DFT results

MgWPt2 [P4/mmm]
functional: r2SCAN+SOC
electronic density of states near the Fermi level (within about 0.2 eV): 0.489 states/eV per atom

Y4MoAl3 [I4/mmm]
functional: SCAN
electronic density of states near the Fermi level (within about 0.2 eV): 0.544 states/eV per atom

LaIr5Al2 [I4/mmm], constrained to the LaPt5Al2 lattice
functional: SCAN
electronic density of states near the Fermi level (within about 0.2 eV): 0.689 states/eV per atom

Hf3CO2 [Immm]
functional: GGA-PBEsol
electronic density of states near the Fermi level (within about 0.2 eV): 0.318 states/eV per atom

MoBiAs [C2/m]
functional: r²SCAN
electronic density of states near the Fermi level (within about 0.2 eV): 0.668 states/eV per atom

BaPt2Au4 [I4/mmm]
functional: vdW-DF-cx
electronic density of states near the Fermi level (within about 0.2 eV): 0.429 states/eV per atom

TiOsTl2 [F-43m]
functional: PBEsol+SOC
electronic density of states near the Fermi level (within about 0.2 eV): 0.808 states/eV per atom
mean Fermi velocity ⟨v_F⟩: 2.431 10⁵ m/s

C49 TiSi2 [Cmcm], -1% biaxial strain in the (100) plane
functional: WC
electronic density of states near the Fermi level (within about 0.2 eV): 0.268 states/eV per atom

SrMg2CuGa [I4mm], constrained to the SrMg2AuGa lattice
functional: MS2
electronic density of states near the Fermi level (within about 0.2 eV): 0.651 states/eV per atom

WAlB MAB phase
functional: r²SCAN
electronic density of states near the Fermi level (within about 0.2 eV): 0.201 states/eV per atom
intraband plasma frequency ω_p (isotropic average): 3.495 eV
directionally averaged resistivity–mean free path product: 23.05 10⁻¹⁶ Ω m²

LuPdCuSn [F-43m], constrained to the ScPdCuSn lattice
functional: HSE
electronic density of states near the Fermi level (within about 0.2 eV): 0.228 states/eV per atom
mean Fermi velocity ⟨v_F⟩: 7.704 10⁵ m/s

W2HfSi2C5 [P3m1]
functional: MN12-L
electronic density of states near the Fermi level (within about 0.2 eV): 0.497 states/eV per atom

LaGd2In [P4/mmm]
functional: PBEsol+SOC
remark: not the ground state
electronic density of states near the Fermi level (within about 0.2 eV): 1.060 states/eV per atom
maximum local spin moment: 6.848 μB
maximum absolute local orbital moment: 0.062 μB

CaLa2Zn [P4/mmm]
functional: r²SCAN
electronic density of states near the Fermi level (within about 0.2 eV): 1.075 states/eV per atom
intraband plasma frequency ω_p (isotropic average): 2.891 eV
bare in-plane plasma frequency ω_p,ab: 2.901 eV
Drude ħω_p (c-axis component): 2.870 eV
directionally averaged resistivity–mean free path product: 20.72 10⁻¹⁶ Ω m²
ρλ figure of merit for basal-plane transport: 21.18 10⁻¹⁶ Ω m²

ordered NbW0.5Mo0.5C2 [Cm]
functional: GGA-PBEsol
electronic density of states near the Fermi level (within about 0.2 eV): 0.526 states/eV per atom
G_H: 179.8 GPa
E_Hill: 456.9 GPa
Poisson's ratio (Hill): 0.271
isotropic aggregate V_P: 7.595 km s⁻¹
S-wave velocity of the polycrystalline material: 4.260 km s⁻¹

TaNiP [P6_3/mmc]
functional: LDA (VWN)
electronic density of states near the Fermi level (within about 0.2 eV): 0.330 states/eV per atom